iron titanium oxide (Fe<sub>2</sub>Ti<sub>2</sub>O<sub>7</sub>) in C2/m, no. 12
functional: hybrid DFT (HSE06)
calculated band gap: 3.6 eV
expt.: Fe2Ti2O7 (phase not stated): optical gap = 2.5 eV

Lu3CO2 in C2/c
functional: DFT (r2SCAN)
calculated band gap: 0.0 eV